Computed values

## isolated Ti adatom on strained Ru(0001) (in-plane εxx = εyy = −3%)
RPBE results
remark: not checked against measurements
hopping barrier along the easiest diffusion direction: 0.333 eV

## clean CoSi2(111) with the surface stacking sequence Si/Co/Si, C atom (bonded to 2 H and 2 C; one of 2 alike) of intact adsorbed BuSH, at a coverage of 0.91/nm²
r2SCAN ΔSCF on r2SCAN+rVV10 geometries results
remark: not checked against measurements; the hole is probably overscreened in this small cell
core-level C 1s binding-energy shift (relative to C bonded to 2 H and 2 C in gaseous BuSH, the lower in binding energy of 2 such, after adding the adsorbate-free surface's work function): -0.66 eV
initial-state part of the C 1s shift (relative to C bonded to 2 H and 2 C in gaseous BuSH, the lower in binding energy of 2 such, after adding the adsorbate-free surface's work function): 0.86 eV
final-state (screening) part of the C 1s shift (relative to C bonded to 2 H and 2 C in gaseous BuSH, the lower in binding energy of 2 such, after adding the adsorbate-free surface's work function): -1.52 eV

## AlN, O_N-Mg_Al associate, charge +1, spin 1/2, about Cs symmetry, nucleus: N with 4 Al at 1.89 to 1.90 Å, 2.92 Å from the atom with the most spin, mean of 2 alike
PBEsol on HSE06 geometries results
a_iso(¹⁴N): 1.30 MHz
¹⁴N anisotropic hyperfine constant b (A∥ = a + 2b): 2.94 MHz
quadrupolar coupling constant CQ for nitrogen-14: 0.38 MHz
Voronoi spin population of the atom: 0.056 electrons

## bare 2×2-reconstructed Si(111) containing adatoms and rest atoms, following bromine adsorption to 11.7 × 10¹⁴ cm⁻², reaction 1/2 Br2(g) → Br(surface), 1.53 nm² surface cell
RPBE//r2SCAN+rVV10 results
remark: r2SCAN+rVV10 missed its lab check on metals; a rebuilt layer, which a real surface needn't reach; this coverage is unstable against its neighbours, or a lower structure was missed
mean ΔE_rxn from zero up to this coverage: -1.25 eV
mean differential reaction energy over the coverage step from 10.4 per nm² to this coverage: 0.51 eV

## monoclinic ZrO2 in P2_1/c, Sr_Zr-Cl_O associate, charge +3, at a 3-fold site of O, C1 symmetry, atom: the defect's Cl, with 4 O, 3 Zr and 1 Sr as neighbours
r²SCAN results
Einstein wavenumber ν̃_E in the stiffest direction with the remaining atoms held fixed: 464 1/cm
middle principal Einstein frequency of the atom with the rest of the lattice held fixed: 388 1/cm
ν̃_E (softest axis, all other atoms fixed): 357 1/cm
Einstein frequency along the stiffest axis (all other atoms fixed, 72-site supercell, single k-point): 477 1/cm

## α-quartz SiO2, F_i-S_O associate, charge 0, spin 1/2, about C1 symmetry, nucleus: O with 2 Si at 1.60 to 1.61 Å, 2.65 Å from the atom with the most spin
HSE results
smallest-magnitude principal value of the ¹⁷O hyperfine tensor: -39.5 MHz
principal component of A(¹⁷O) with the second-largest magnitude: -39.9 MHz
principal component of A(¹⁷O) with the largest absolute value: -67.5 MHz
core correction A1c to the ¹⁷O Fermi-contact hyperfine coupling: 6.71 MHz

## amorphous 1:3:6 indium-gallium-zinc oxide, O atom (bonded to 2 Ga and 1 Zn; 3.38 Å from the defect) at an O vacancy with one H 3.7 Å away (charge -1; as H on metal; the missing O was bonded to 1 Ga and 3 Zn; the metals nearest to the vacant site are Ga at 1.3 Å, Ga at 1.7 Å, Zn at 2.3 Å, Zn at 3.3 Å and Zn at 3.4 Å)
r²SCAN results
remark: not checked against measurements; a learned potential made the glass; metals trap two of the electrons, and in HSE06 such forms are almost never as stable as charge +1; without the cell's charged background, about 0.2 eV higher per unit of positive charge; with the core hole its sign may differ
O 1s BE shift (initial state only) vs. mean O BE of the defect-free film: 0.40 eV
initial-state O 1s core-level binding energy shift relative to the same atom in the defect-free structure: -0.14 eV

## amorphous InZnO_x (In/Zn = 2/1), O atom (bonded to 2 In and 2 Zn; 2.61 Å from the defect) at an O vacancy (charge +2; the missing O was bonded to 4 In; nearest metals In at 2.1 Å, In at 2.3 Å, In at 2.5 Å, In at 2.6 Å and In at 3.3 Å)
HSE06 on r2SCAN geometries results
remark: such values missed their lab check; a learned potential made the glass
C_Q(¹⁷O): 3.95 MHz

## F_O defect in amorphous InGaZnO4 with a low mass density of 5.24 g cm⁻³, averaged across sites, EF at the CBM, relative to half the F2 and half the O2 energies
HSE06 (relaxed in HSE06) results
remark: a learned potential made the glass; not checked against measurements
formation energy in charge state +1: -0.66 eV

## gas-phase oxidative addition Rh(EtCp)(CO) + CH4 → RhH(EtCp)(CH3)(CO)
transition-state theory with Eckart tunneling on r2SCAN-D4//ωB97X-D3(BJ) results
remark: the same calculation in ωB97M-V missed its lab check on rates; overstated, as the saddle lies below the reactants; may be far slower at low pressure
log10 of the high-pressure-limit rate constant (cm³ molecule⁻¹ s⁻¹) at 100 °C: -9.3
log10 of the high-pressure-limit rate constant (cm³ molecule⁻¹ s⁻¹) at 200 °C: -9.5
log10 of the high-pressure-limit rate constant (cm³ molecule⁻¹ s⁻¹) at 300 °C: -9.9
log10 of the high-pressure-limit rate constant (cm³ molecule⁻¹ s⁻¹) at 400 °C: -10.3

## clean wurtzite ZnO(10-10), C atom (bonded to 2 H, C and S) of intact adsorbed EtSH, at a coverage of 0.75/nm²
r2SCAN ΔSCF on r2SCAN+rVV10 geometries results
remark: its lab check passed, but had no case like this; at best metastable, as a reacted form is lower
C 1s core ionization energy (relative to the vacuum level of the surface with no adsorbate, calibrated using one experimental peak): 291.25 eV

## amorphous In-Ga-Zn oxide (In:Ga:Zn = 10:1:1), Zn atom (bonded to 4 O; 3.20 Å from the defect) at interstitial H (charge -1; as H on metal; nearest metals Ga at 1.6 Å, In at 2.9 Å, In at 3.1 Å, Zn at 3.2 Å and In at 3.3 Å)
HSE06 on r2SCAN geometries results
remark: such values missed their lab check; a learned potential made the glass; the structure isn't a minimum in HSE06; usually not the lowest form at this charge
⁶⁷Zn quadrupolar coupling constant C_Q: 25.6 MHz